Calculated properties

cubic Na$_{2}$WO$_{4}$, $\mathrm{Nb_{W}}$, sublattice concentration 1/4
functional: GGA-PBE
total magnetic moment per cell: 0.996 μB
maximum spin magnetic moment on a single atom: 0.184 μB

MoPt2-type VPt$_{2}$ (010), 7.6 Å thick film
functional: LDA
density of states within about 0.2 eV of the Fermi energy: 1.153 states/eV per atom

δ-MoN in #186, $\mathrm{Sn_{Mo}}$ (site 2 of 2), sublattice concentration 1/16
functional: r²SCAN
substitutional energy: 5.02 eV

ordered Zr$_{0.5}$Ti$_{0.5}$Si, (100)-oriented film, thickness ≈ 8 Å, indices referred to the ordered cell, Ta substituted for the outermost Ti
functional: GGA-PBE
average nearest-neighbor distance: 2.514 Å
thickness t measured between outermost atomic centres: 5.839 Å
distance from a substituted site to the nearest host atom in the film: 2.495 Å

VSi$_{2}$, (0001)-oriented film, thickness ≈ 11 Å, Ti substituted for the outermost V
functional: GGA-PBE
remark: doubtful
density of states within about 0.2 eV of the Fermi energy: 0.744 states/eV per atom

Al$_{2}$BP$_{3}$ (100) in #119, 7.2 Å thick film
functional: HSE06@PBE
theoretical minimum direct band gap: 1.836 eV

CdSb in Pbca
functional: r²SCAN
a-axis lattice constant: 6.543 Å
b: 8.326 Å
cell length c: 8.638 Å
ρ: 6.610 g/cm3
average nearest-neighbor distance: 2.829 Å
shortest interatomic contact: 2.827 Å
experiment: a = 6.47 Å (300 K, on the paper's own axes), density = 6.72 g/cm³

ordered Ga$_{0.2}$Al$_{0.8}$Sb in #44, $\mathrm{Sb_{Al}}^{0}$ (site 1 of 2), 30 atoms per supercell
functional: RPBE
theoretical largest energy gap near the Fermi level: 0.517 eV
theoretical energy separation between the highest filled and lowest empty states: 0.437 eV
experiment: Ga0.2Al0.8Sb (alloy, F-43m): band gap = 1.49 eV (300 K, cast ingot, p-type 8.6e17 to 2.8e18 cm-3, optical)

wurtzite AlAs (10-10) in #186, 3.5 Å thick film
functional: rSCAN
valence band maximum below the vacuum level: 5.95 eV
experiment: AlAs (F-43m): ionisation energy = 6 eV

Na5C3N6 in Im-3m, O substituting for C, 1 in 6
functional: r²SCAN
remark: doubtful
density of states within about 0.4 eV of the Fermi energy: 0.326 states/eV per atom

Mg3Cd2ZnSe6 in Cm, P substituting for Se (site 5 of 6), 8.33% P
functional: LDA
remark: doubtful
total magnetic moment per cell: 0.319 μB
maximum spin magnetic moment on a single atom: 0.165 μB

B27 TiSi (100), 6.5 Å thick film
functional: optB86b-vdW
theoretical band gap: 0.00 eV
experiment: bulk TiSi (Pnma): band gap = 0 eV (metallic, no gap)